{"compound": "scandium indium selenide ScInSe2", "space_group": "R-3m", "method": "G0W0@r2SCAN (with r2SCAN's spin-orbit coupling added)", "computed Eg^dir (G0W0+SOC) [eV]": 1.78, "smallest vertical gap minus band gap by single-shot GW including spin-orbit effects [eV]": 0.88}
{"compound": "gallium oxyhydroxide (GaO(OH))", "space_group": "P63mc", "method": "G0W0@r2SCAN (with r2SCAN's spin-orbit coupling added)", "computed Eg^dir (G0W0+SOC) [eV]": 6.37, "smallest vertical gap minus band gap by single-shot GW including spin-orbit effects [eV]": 0.00}
{"compound": "zirconium tungstate (ZrW2O8)", "space_group": "P-1", "method": "G0W0@r2SCAN (with r2SCAN's spin-orbit coupling added)", "computed Eg^dir (G0W0+SOC) [eV]": 4.24, "smallest vertical gap minus band gap by single-shot GW including spin-orbit effects [eV]": 1.02}
{"compound": "Y4TiGe3O14", "space_group": "R-3m", "method": "G0W0@r2SCAN (with r2SCAN's spin-orbit coupling added)", "computed Eg^dir (G0W0+SOC) [eV]": 5.38, "smallest vertical gap minus band gap by single-shot GW including spin-orbit effects [eV]": 0.21}
{"compound": "Ga2Al2GeSb2Te", "space_group": "P21212", "method": "G0W0@r2SCAN (with r2SCAN's spin-orbit coupling added)", "computed Eg^dir (G0W0+SOC) [eV]": 1.24, "smallest vertical gap minus band gap by single-shot GW including spin-orbit effects [eV]": 0.21}
{"compound": "monoclinic Li2ZrO3", "space_group": "C2/c", "method": "G0W0@r2SCAN (with r2SCAN's spin-orbit coupling added)", "computed Eg^dir (G0W0+SOC) [eV]": 6.33, "smallest vertical gap minus band gap by single-shot GW including spin-orbit effects [eV]": 0.02}
{"compound": "Be2GaAlSbAsTe2", "space_group": "P21", "method": "G0W0@r2SCAN (with r2SCAN's spin-orbit coupling added)", "computed Eg^dir (G0W0+SOC) [eV]": 2.10, "smallest vertical gap minus band gap by single-shot GW including spin-orbit effects [eV]": 0.00}
{"compound": "orthorhombic bismuth metasilicate", "space_group": "Cmc21", "method": "G0W0@r2SCAN (with r2SCAN's spin-orbit coupling added)", "computed Eg^dir (G0W0+SOC) [eV]": 4.22, "smallest vertical gap minus band gap by single-shot GW including spin-orbit effects [eV]": 0.06}
{"compound": "alarsite (aluminum arsenate)", "method": "G0W0@r2SCAN (with r2SCAN's spin-orbit coupling added)", "computed Eg^dir (G0W0+SOC) [eV]": 8.08, "smallest vertical gap minus band gap by single-shot GW including spin-orbit effects [eV]": 0.08}
{"compound": "Cd2SnSiP4", "space_group": "I-4", "method": "G0W0@r2SCAN (with r2SCAN's spin-orbit coupling added)", "computed Eg^dir (G0W0+SOC) [eV]": 1.95, "smallest vertical gap minus band gap by single-shot GW including spin-orbit effects [eV]": 0.00}
{"compound": "Lu2Be2SiO7", "space_group": "P-421m", "method": "G0W0@r2SCAN (with r2SCAN's spin-orbit coupling added)", "computed Eg^dir (G0W0+SOC) [eV]": 7.75, "smallest vertical gap minus band gap by single-shot GW including spin-orbit effects [eV]": 0.10}
{"compound": "AsS3", "space_group": "P4132", "method": "G0W0@r2SCAN (with r2SCAN's spin-orbit coupling added)", "computed Eg^dir (G0W0+SOC) [eV]": 4.23, "smallest vertical gap minus band gap by single-shot GW including spin-orbit effects [eV]": 0.03}
{"compound": "Bi2Te3", "space_group": "R-3m", "method": "G0W0@r2SCAN (with r2SCAN's spin-orbit coupling added)", "computed Eg^dir (G0W0+SOC) [eV]": 0.50, "smallest vertical gap minus band gap by single-shot GW including spin-orbit effects [eV]": 0.18}
{"compound": "chalcopyrite-ordered Ga2SbAs", "method": "G0W0@r2SCAN (with r2SCAN's spin-orbit coupling added)", "computed Eg^dir (G0W0+SOC) [eV]": 0.93, "smallest vertical gap minus band gap by single-shot GW including spin-orbit effects [eV]": 0.00}
{"compound": "arsenic trisulfide (As2S3)", "space_group": "Pmn21", "method": "G0W0@r2SCAN (with r2SCAN's spin-orbit coupling added)", "computed Eg^dir (G0W0+SOC) [eV]": 3.34, "smallest vertical gap minus band gap by single-shot GW including spin-orbit effects [eV]": 0.12}
{"compound": "Ba6Pb2Ti3SnO18", "space_group": "Cm", "method": "G0W0@r2SCAN (with r2SCAN's spin-orbit coupling added)", "computed Eg^dir (G0W0+SOC) [eV]": 2.05, "smallest vertical gap minus band gap by single-shot GW including spin-orbit effects [eV]": 0.00}
{"compound": "Ca7Cd4As4Te5", "space_group": "R-3m", "method": "G0W0@r2SCAN (with r2SCAN's spin-orbit coupling added)", "computed Eg^dir (G0W0+SOC) [eV]": 1.56, "smallest vertical gap minus band gap by single-shot GW including spin-orbit effects [eV]": 0.00}
{"compound": "B4As3S4", "space_group": "P312", "method": "G0W0@r2SCAN (with r2SCAN's spin-orbit coupling added)", "computed Eg^dir (G0W0+SOC) [eV]": 2.55, "smallest vertical gap minus band gap by single-shot GW including spin-orbit effects [eV]": 0.21}
{"compound": "calcium yttrium thorium selenide CaY2Th2Se8", "space_group": "R-3m", "method": "G0W0@r2SCAN (with r2SCAN's spin-orbit coupling added)", "computed Eg^dir (G0W0+SOC) [eV]": 3.19, "smallest vertical gap minus band gap by single-shot GW including spin-orbit effects [eV]": 0.09}
{"compound": "CsAg2VSe3S", "space_group": "C2", "method": "G0W0@r2SCAN (with r2SCAN's spin-orbit coupling added)", "computed Eg^dir (G0W0+SOC) [eV]": 1.88, "smallest vertical gap minus band gap by single-shot GW including spin-orbit effects [eV]": 0.24}
{"compound": "Cd5Te4S", "space_group": "R3m", "method": "G0W0@r2SCAN (with r2SCAN's spin-orbit coupling added)", "computed Eg^dir (G0W0+SOC) [eV]": 1.11, "smallest vertical gap minus band gap by single-shot GW including spin-orbit effects [eV]": 0.00}
{"compound": "MgZn2In3Al4SnSbN12", "space_group": "P1", "method": "G0W0@r2SCAN (with r2SCAN's spin-orbit coupling added)", "computed Eg^dir (G0W0+SOC) [eV]": 2.48, "smallest vertical gap minus band gap by single-shot GW including spin-orbit effects [eV]": 0.00}
{"compound": "lutetium aluminum sulfide LuAlS3", "space_group": "P-3m1", "method": "G0W0@r2SCAN (with r2SCAN's spin-orbit coupling added)", "computed Eg^dir (G0W0+SOC) [eV]": 2.84, "smallest vertical gap minus band gap by single-shot GW including spin-orbit effects [eV]": 0.00}
{"compound": "ZnAl6As4Se4", "space_group": "Pm", "method": "G0W0@r2SCAN (with r2SCAN's spin-orbit coupling added)", "computed Eg^dir (G0W0+SOC) [eV]": 2.90, "smallest vertical gap minus band gap by single-shot GW including spin-orbit effects [eV]": 0.00}
{"compound": "NaLa(O2)2", "space_group": "Pc", "method": "G0W0@r2SCAN (with r2SCAN's spin-orbit coupling added)", "computed Eg^dir (G0W0+SOC) [eV]": 6.38, "smallest vertical gap minus band gap by single-shot GW including spin-orbit effects [eV]": 0.03}
{"compound": "orthorhombic lanthanum indate", "method": "G0W0@r2SCAN (with r2SCAN's spin-orbit coupling added)", "computed Eg^dir (G0W0+SOC) [eV]": 4.69, "smallest vertical gap minus band gap by single-shot GW including spin-orbit effects [eV]": 0.00}
{"compound": "thortveitite-type magnesium pyroarsenate", "method": "G0W0@r2SCAN (with r2SCAN's spin-orbit coupling added)", "computed Eg^dir (G0W0+SOC) [eV]": 6.91, "smallest vertical gap minus band gap by single-shot GW including spin-orbit effects [eV]": 0.00}
{"compound": "indium borate (InBO3)", "space_group": "P-62c", "method": "G0W0@r2SCAN (with r2SCAN's spin-orbit coupling added)", "computed Eg^dir (G0W0+SOC) [eV]": 5.94, "smallest vertical gap minus band gap by single-shot GW including spin-orbit effects [eV]": 0.70}
{"compound": "magnesium zirconate (MgZrO3)", "space_group": "R-3", "method": "G0W0@r2SCAN (with r2SCAN's spin-orbit coupling added)", "computed Eg^dir (G0W0+SOC) [eV]": 7.04, "smallest vertical gap minus band gap by single-shot GW including spin-orbit effects [eV]": 0.02}
{"compound": "GaAl2Se3", "space_group": "P-3", "method": "G0W0@r2SCAN (with r2SCAN's spin-orbit coupling added)", "computed Eg^dir (G0W0+SOC) [eV]": 2.95, "smallest vertical gap minus band gap by single-shot GW including spin-orbit effects [eV]": 0.37}
{"compound": "MgTiSi2Te6", "space_group": "R3", "method": "G0W0@r2SCAN (with r2SCAN's spin-orbit coupling added)", "computed Eg^dir (G0W0+SOC) [eV]": 1.34, "smallest vertical gap minus band gap by single-shot GW including spin-orbit effects [eV]": 0.22}
{"compound": "mercury cadmium oxide HgCd2O3", "space_group": "R-3m", "method": "G0W0@r2SCAN (with r2SCAN's spin-orbit coupling added)", "computed Eg^dir (G0W0+SOC) [eV]": 1.47, "smallest vertical gap minus band gap by single-shot GW including spin-orbit effects [eV]": 0.15}